Simulation summary

AgNa4Cl3Br2 [Immm] by PBE+D3(BJ) (remark: doubtful: it includes the strain energy of another functional's geometry) -> formation energy -1.59 eV per atom
MnHgSSe [P3m1], (11-20) surface, 6.2 Å film by DFT (PBEsol) -> surface energy 0.33 J/m²